formula & symmetry & case & method & result & measured \\
\hline
MnPb intermetallic & P213 & - & DFT-PBEsol & density ρ 11.14 g/cm^3; average nearest-neighbor distance ⟨dNN⟩ 2.813 Å; lattice parameter a 5.387 Å; mean distance between the lead site and the 13 closest atoms 3.096 Å & - \\
Zn3HgTe4 & R3m & - & DFT-PBE & density ρ 6.023 g/cm^3; average nearest-neighbor distance ⟨dNN⟩ 2.697 Å; lattice parameter a 4.450 Å; length of lattice vector c 43.75 Å; mean distance between the zinc site and the 4 closest atoms 2.699 Å & - \\
rock-salt ZrN & Fm-3m & -0.75% uniaxial strain along [001] & DFT-PBEsol & density ρ 7.434 g/cm^3; average nearest-neighbor distance ⟨dNN⟩ 2.260 Å; d_min(N–first shell) 2.260 Å; maximum distance from N to its first-shell neighbors 2.280 Å; ⟨ε⊥⟩ 0.132 % & unstrained ZrN (cubic, Fm-3m): density 7.3 g/cm³ (293 K) \\
cadmium zinc telluride (CdZnTe2) & R-3m & - & DFT-PBEsol & density ρ 7.249 g/cm^3; average nearest-neighbor distance ⟨dNN⟩ 2.882 Å; lattice parameter a 4.106 Å; length of lattice vector c 20.38 Å; mean distance between the cadmium site and the 6 closest atoms 2.990 Å & - \\